HSE06 with spin-orbit coupling where it matters, over all directions gives cubic Mg3ZnO4 (Pm-3m, no. 221) an effective mass of electrons of 0.31 m0.